| Compound | Symmetry | System | Method | Remark | Result |
|---|---|---|---|---|---|
| gaseous HCN | - | 10 Pa in 100 Pa of N2 | unimolecular rate theory on ωB97M(2)//PBE0-D3(BJ) | the same calculation in ωB97M-V missed its lab check on main-group rates | log10 of an upper bound on the total one-step unimolecular decomposition rate in s⁻¹ (100 °C) -64.5; log10 of an upper bound on the total one-step unimolecular decomposition rate in s⁻¹ (200 °C) -48.8; log10 of an upper bound on the total one-step unimolecular decomposition rate in s⁻¹ (300 °C) -38.5; log10 of an upper bound on the total one-step unimolecular decomposition rate in s⁻¹ (400 °C) -31.3 |
| hydroxylated monoclinic ZrO2(-111), with 4.5 bridging OH per nm² | - | reaction C6H11O* + H2O → C6H12O + OH* at a full inhibitor layer of 3-hexyne (bound by hexyne + H* → C6H11*; 3.0 per nm²), 1.33 nm² cell, gas at 10 Pa | transition-state theory on optB88-vdW//r²SCAN+rVV10 | r2SCAN+rVV10 missed its lab check on layers' densities and losses; the top comes before the co-reactant splits | Arrhenius activation energy of the reaction from the adsorbed state (250 °C) 1.51 eV; log10 of the rate constant of the reaction from the adsorbed state in s⁻¹ (250 °C) -1.6; log10 of the reverse rate constant in s⁻¹ (250 °C) 5.5; log10 of the reaction probability per collision (250 °C) -8.1 |
| gaseous CH2FCH2F | - | name: 1,2-difluoroethane | PBE0-D3(BJ)//ωB97X-D3(BJ) | - | vertical ionization energy 12.13 eV; adiabatic ionization energy 11.15 eV |
| RuAl | No. 221 | oxygen atoms inserted at random interstitial positions, 11.8 per 100 lattice sites, atoms at rest, averaged over directions | PBEsol + Kubo-Greenwood | not checked against measurements; over 15% unsure, as the sampled cells differ | residual resistivity 157 μΩ cm; residual resistivity per defect concentration 13 μΩ cm per % of sites |
| electron ionization of gaseous GeCl(OH) with neutral loss of GeCl to leave OH⁺ and 2 free electrons | - | - | B2GP-PLYP-D3(BJ)//ωB97X-D3(BJ) | not checked against measurements | thermochemical threshold energy at 0 K 17.38 eV |
| Ru_i in amorphous Zr₂Al₂O₇ | - | charge +2, Fermi level at mid-gap, mean over cells' lowest sites | PBEsol on r²SCAN geometries | not checked against measurements; a learned potential made the glass; the glass settled further in some cells | solution energy (against bulk Ru) 2.75 eV; solution energy (against a free Ru atom) -5.01 eV |
| monoclinic HfO2 | P21/c | F on O's site next to a vacancy of O, on the O site with 3 Hf neighbours at a mean 2.08 Å and the O site with 3 Hf neighbours at a mean 2.08 Å, net spin 1 μB at charge +2 and 0 μB at charge +1, in a metastable form at charge +1 | r²SCAN | the pair isn't bound at some charges | mass-weighted displacement ΔQ between the charge states (+2/+1) 3.34 amu^½ Å; largest displacement of an atom between the charge states (+2/+1) 0.16 Å |
| gaseous Co(PH3) | - | name: (phosphine)cobalt | ωB97M-V//ωB97X-D3(BJ) | not checked against measurements; a ground state's spin is unsure | adiabatic electron affinity (the anion is rearranged) 1.17 eV |
| Nb₂O₅ (amorphous) | - | one Ne atom, at one cell's lowest site, centred 2.88 Å from the nearest atom of the undisturbed glass, closest contact Ne to O 2.89 Å, at rest | r²SCAN+rVV10 | a learned potential made the glass | harmonic wavenumber of the guest with the glass held still (highest mode) 80 cm-1; harmonic wavenumber of the guest with the glass held still (2nd highest mode) 70 cm-1; harmonic wavenumber of the guest with the glass held still (3rd highest mode) 50 cm-1 |
| polar orthorhombic (Pca21) HfO2 with La on 12.5% of the cation sites and Nb on 12.5% of the cation sites | - | stress-free, one quasi-random Hf24La4Nb4O64 cell | GGA-PBEsol | not checked against measurements | lattice constant a 5.282 Å; lattice constant b 5.087 Å; lattice constant c 5.115 Å |
| diamond cubic Si | - | nitrogen interstitial, charge 0, spin 1/2, about Cs symmetry | HSE | - | net spin on all the N atoms 0.02 electrons; net spin on all the Si atoms 0.98 electrons |
| SiBrI₂ on Si-terminated tetragonal WSi₂(112) | - | - | r²SCAN+rVV10//rev-vdW-DF2 | the same calculation in rev-vdW-DF2 missed its lab check | formation energy (against HBr(g), SiH4(g), HI(g) and H2(g)) -3.77 eV |
| NO on an initially clean (110) surface of NiAl | - | coverage 1.08 per nm², intact | rev-vdW-DF2 | - | shortest bond from adsorbate N to surface Ni 1.90 Å |
| La on the Zr sublattice at the 180° domain boundary on (100) in polar orthorhombic ZrO₂ (Pca2_1, No. 29) | - | with the tetragonal pattern reversed and the polar layers in register, charge -1, defect at (0, 0, 0) of the non-polar parent's cell, one defect per 51 Å² of wall, wall moving with oxygen crossing the cation plane | r²SCAN on r²SCAN+rVV10 geometries | not checked against measurements | barrier for the same area of wall without the defect 0.071 eV |
| β-Si₃N₄ | - | chromium atom occupying a silicon lattice site, charge -2, spin 2, about Cs symmetry | DD-PBE0 on HSE06 geometries | - | net spin on all the Cr atoms 3.50 electrons; net spin on all the N atoms 0.33 electrons; net spin on all the Si atoms 0.17 electrons |
| alpha-MoSi₂ | - | gallium atom occupying a silicon lattice site | RPBE | not checked against measurements | relaxation volume 2.6 Å³; slope of the formation energy with tensile biaxial strain in the (001) plane -1 meV/%; slope of the formation energy with tensile strain under uniaxial stress along [100] 0 meV/% |
| I abstraction from adsorbed SiIOC(CH₃)(CHC(CH₃)(O)), giving SiOC(CH₃)(CHC(CH₃)(O))* + I*, on Ni/Si-terminated NiSi(111) | - | - | harmonic transition-state theory on rev-vdW-DF2 | this method missed its lab check on barriers; the surface itself rearranges | log10 of the backward rate constant in s⁻¹ (300 °C, per site at unit coverages) 4.8 |
| gaseous BH(PH3) | - | name: hydrido(phosphine)boron | r²SCAN-D4//ωB97X-D3(BJ) | - | electronic energy of the singlet relative to the triplet 0.33 eV |
| RuCp2 adsorbed on Ir(111), with a quarter layer of O in fcc hollows (2×2) | - | coverage 0.98 per nm², intact | r²SCAN+rVV10 | partly dissociated, with a bond stretched by over 18% | net Bader charge on the adsorbate 0.38 e; work function change on adsorption -2.11 eV |
| rutile GeO₂ | No. 136 | germanium-site vacancy adjacent to a titanium atom occupying a germanium lattice site, in the lowest form on its migration path | r²SCAN | a rival form or path lies close; an unsure charge correction; not checked against measurements | relaxation volume (charge -4, Fermi level at the valence band top) 14.5 Å³; relaxation volume (charge -4, Fermi level at the conduction band bottom) -18.4 Å³ |
| ordered Hf₀.₅Zr₀.₅O₂ | No. 7 | titanium atom occupying a hafnium lattice site, polar orthorhombic phase, Hf and Zr in alternate (001) planes, charge -1, spin 1/2, about C1 symmetry, nucleus: Ti with 7 O at 2.03 to 2.42 Å, part of the defect and with the most spin | HSE | transition-metal guests' couplings missed their lab check; much of the isotropic part may be the PAW potential's error; the orbital term is left out, and may be large | principal ⁴⁷Ti hyperfine value (smallest in size) 24.8 MHz; principal ⁴⁷Ti hyperfine value (middle in size) 27.5 MHz; principal ⁴⁷Ti hyperfine value (largest in size) 80.6 MHz; core-polarization part of the isotropic ⁴⁷Ti hyperfine coupling 62.0 MHz |
| B in place of Al paired with Sc in place of Al at the 180° domain wall on (10-10) in wurtzite AlN | - | the zigzag inversion boundary IDB*, charge 0, defect at (0.333, 0.667, 0) and (-0.333, 0.333, -0.5) of the non-polar parent's cell, one defect per 93 Å² of wall | r²SCAN+rVV10 | - | shortest bond of B (at its best place at the wall) 1.58 Å; Bader charge of B (at its best place at the wall) 2.20 e; shortest bond of Sc (at its best place at the wall) 2.03 Å; Bader charge of Sc (at its best place at the wall) 1.89 e; shortest bond of B (in its preferred domain) 1.59 Å; Bader charge of B (in its preferred domain) 2.18 e |
| TiN(111) with a full monolayer of O at the next-layer N lattice sites and 1/3 ML H bonded to O | - | reaction O-H* + MoO2Br2 → O-MoOBr2(OH)*, 0.93 nm² cell, gas at 10 Pa | transition-state theory on r²SCAN+rVV10 | this method missed its lab check on sticking probabilities | log10 of the reverse rate constant in s⁻¹ (250 °C) 11.4 |
| the aqueous equilibrium [Zn(C5H7O2)(H2O)4]⁺ ⇌ [Zn(C5H7O2)(OH)(H2O)3] + H⁺ | - | ligand, in any protonation state: acetylacetonate | ωB97M-V/SMD//B3LYP-D4 with 12 explicit outer waters | this method missed its lab check; the method's mean absolute error on like measurements is 1.6 log units | pKa at 25 °C 9.0; standard Gibbs energy of reaction at 25 °C 51.3 kJ/mol |